Computed values

HSE06@PBE gives CdHgZn2Te4 (Cm) a calculated band-gap energy of 1.10 eV.